Computed values

We ran transition-state theory on r2SCAN+rVV10 (no better than guessing on published processes) on the initial uptake of Ge2H6 with no inhibitor on bare Si0.5Ge0.5(100), with buckled dimers (p(2×2)) versus amorphous SiO2 with 4.1 OH per nm² (partial pressure of the precursor: 10 Pa) (remark: this method missed its lab check on sticking probabilities; first steps on ideal surfaces, not a film's selectivity; one patch of a glass that a learned potential made; the limits are for a further step that takes 1 s or no time; the slab has a lower form; this approach missed its lab check on selectivity; uptake on bare SiGe may be too low) and found that its lower limit of log10 of the uptake rate on bare SiGe over that on SiO2 (500 °C) is 8.8, its lower limit of log10 of the uptake rate on bare SiGe over that on SiO2 (600 °C) is 6.7, its upper limit of log10 of the uptake rate on bare SiGe over that on SiO2 (500 °C) is 10.7 and its upper limit of log10 of the uptake rate on bare SiGe over that on SiO2 (600 °C) is 9.4.